Simulation summary

Compound	Space group	Case	Functional	Remark	Result
O_S in free-standing monolayer 1T-HfS2	-	-	dielectric-dependent range-separated hybrid r²SCAN	the defect holds the carrier little better than the perfect sheet does; such values missed their lab check	transition level (+2/0) above E_v -0.04 eV; transition level (+2/0) below E_c 3.10 eV; defect level ε(+2/0) with respect to the vacuum level -7.54 eV
low-density a-InGaZnO4 (ρ = 5.24 g/cm³)	-	In atom (bonded to 5 O; 2.91 Å from the defect) at an O vacancy holding two H (charge 0; as two H on metals; the missing O was bonded to 2 In and 1 Ga; nearest metals Ga at 1.8 Å, In at 2.3 Å, In at 2.4 Å, Ga at 3.2 Å and Ga at 3.4 Å)	r2SCAN	not checked against measurements; a learned potential made the glass; with the core hole its sign may differ	initial-state contribution to the In 1s binding energy shift from the average over In atoms in the defect-free film -0.01 eV; defect-induced initial-state shift in the In 1s binding energy of the same atom 0.03 eV
attack of aqueous OH⁻ on SiGe beneath its native oxide (modeled by the Ge(OSiH3)(SiH3)2-SiH3 cluster) with rupture of the Ge–Si bond	-	explicit solvation by 3 further H2O, 1 mol dm⁻³ etchant, by an associative mechanism	ωB97M-V/C-PCM//B3LYP-D4	this method missed its lab check; in ωB97M-V/SMD it lies below a neighboring minimum, so is no barrier from that side	G(TS1) − G(separated reactants) for Ge–O bond formation with H transfer at 25 °C 27.3 kJ/mol
cubic Al2Y	Fd-3m	aluminum-on-yttrium antisite (Al_Y)	r2SCAN	-	relaxation volume in a 96-site supercell -7.5 Å^3; Bader charge of the Al antisite atom -0.12 e
protonolysis reaction AlH(CH3)2(g) + HCl(g) → AlH(CH3)Cl(g) + CH4(g)	-	-	ωB97X-D3(BJ)	-	Al–C interatomic distance for the bond that reacts in the first reactant 1.95 angstrom; Mayer's bond order for the reacting aluminum-carbon bond in the first-listed reactant 1.06; q_Hirshfeld(Al) in the first reactant 0.55 e; length of the reacting H–Cl bond in the second reactant 1.28 angstrom; Mayer bond order of the reacting H-Cl bond in the second reactant 0.99
(3-aminopropyl)triethoxysilane adsorbed on W(110), with half a layer of O in threefold hollows (2×1)	-	molecular adsorption, coverage 0.59 nm⁻²	rev-vdW-DF2	-	d_min(N_ads-W_surf) 2.28 angstrom
amorphous In-Ga oxide (In:Ga = 1:5)	-	Ga atom (bonded to 4 O; 3.86 Å from the defect) at an O vacancy (charge 0; the missing O was bonded to 3 Ga; nearest metals Ga at 1.5 Å, Ga at 1.6 Å, Ga at 2.2 Å, Ga at 3.5 Å and Ga at 3.9 Å)	LAK on r²SCAN geometries	such values missed their lab check; a learned potential made the glass	NQCC C_Q for Ga-71 -11.1 MHz
the reaction NH* → H* + N* on Ru(10-11)	-	-	RPBE//rev-vdW-DF2	-	activation energy from the adsorbed reactant 1.16 eV
NiAs-type NiBi	P63/mmc	single-crystalline, (10-10) top surface, I ∥ [-12-10], specularity parameter p = 0 at all surfaces	r²SCAN + a Boltzmann size-effect model	not checked against measurements; its bulk resistivity comes from a calculation that missed its lab check	line resistivity at 295 K (5 nm CD, aspect ratio 1) 27.7 μΩ cm; line resistivity at 295 K (10 nm CD, aspect ratio 1) 18.4 μΩ cm; line resistivity at 295 K (20 nm CD, aspect ratio 1) 13.7 μΩ cm
gaseous ScCl2I	-	name: dichloroiodoscandium	PBE0-D3(BJ)//ωB97X-D3(BJ)	not checked against measurements	ionisation energy (vertical) 9.92 eV; adiabatic ionisation energy 9.59 eV; electron affinity E(optimized neutral) − E(optimized anion) 2.01 eV
am-Al2O3 with a surface F concentration of 7.2 at./nm²	-	surface O atom (bonded to 3 Al, and to Ga of the adsorbate; 2.0 Å below the adsorbate-free surface's top heavy atom) beside intact adsorbed GaMe3, surface coverage 0.90 nm⁻²	PBEsol ΔSCF on r²SCAN+rVV10 geometries	its lab check passed, but had no case like this; one small patch, and a learned potential made the glass; the surface is metastable, as it has a lower form; at best metastable, as a reacted form is lower; a bond of the surface opens	O 1s XPS peak position on a binding-energy scale zeroed at the adsorbate-free surface's vacuum level and calibrated with one measured line 538.60 eV; XPS chemical shift of O 1s from the substrate component 0.86 eV
monoclinic B4C	Cm	interstitial tantalum (Ta_i), optimal growth conditions for doping, Ta at -2.03 eV on a chemical-potential scale where the pure element is 0	r²SCAN with HSE06 band edges	a lower state may be missing; not checked against measurements	energy of formation for net charge +2 with the electron chemical potential at the VBM 6.87 eV; energy of formation for net charge +1 with the electron chemical potential at the VBM 7.54 eV; energy of formation for net charge 0 with the electron chemical potential at the VBM 9.89 eV; energy of formation for net charge -1 with the electron chemical potential at the VBM 12.33 eV; energy of formation for net charge -3 with the electron chemical potential at the VBM 18.69 eV; midgap formation energy 9.44 eV
beta-SiC	-	gadolinium on the silicon site (Gd_Si), charge state -1	PBEsol	from a small supercell, whose images affect the defect strongly	d_Gd–C (4 nearest C) 2.21 angstrom; longitudinal force constant Φ_L(Gd–C) for the 4 C atoms nearest to Gd 13.0 eV/Å²
gas-phase ion-pair formation e⁻ + Se(OEt) → Se⁻ + OEt⁺ (rearranged) + e⁻	-	-	CCSD(T)//ωB97X-D3(BJ)	not checked against measurements	thermochemical threshold at 0 K 6.74 eV
[Fe(NCS)(H2O)5]²⁺ complex in water	-	octahedral, sextet, ligand bound by 1 N; ligand, in any protonation state: thiocyanate	B3LYP-D4/C-PCM with 12 explicit outer waters	-	avg. d(Fe–N_ligand) 1.945 angstrom; mean Fe–O(H2O) bond length 2.084 angstrom; hydrogen-bond number N_HB (donor: solute, acceptor: outer waters) 10; number of solute–outer water hydrogen bonds with the solute as acceptor 2
amorphous SiO2 with 4.1 OH per 100 Å² of surface	-	reaction O-H* + Mo(NtBu)2(NMe2)2 → O-Mo(NtBu)2(NMe2)* + HNMe2 (Mo(NtBu)2(NMe2)2 = bis(tert-butylimido)bis(dimethylamido)molybdenum) at a full inhibitor layer of trimethoxy(propyl)silane (bound by Si(nPr)(OMe)3 + H* → SiC5H13O2* + CH4O; 2.8 per nm²), less one molecule per cell,, lateral cell area 1.45 nm², under 10 Pa of gas	transition-state theory on HSE06-D3(BJ)//r²SCAN+rVV10	not checked against measurements; one patch of a glass that a learned potential made; the slab has a lower form; with estimated vibrations	Arrhenius activation energy for reaction from the adsorbed state (250 °C) 0.90 eV; log10 of the first-order rate constant for reaction of the adsorbed species, in s⁻¹, at 250 °C 1.3; log10(k_rev/s⁻¹) at 250 °C 7.7; E_a for desorption of the gaseous product (Arrhenius, 250 °C) 0.84 eV; log10[k_des(product) (s⁻¹)] at 250 °C 11.5; decadic logarithm of the reaction probability per incident molecule at 250 °C -9.9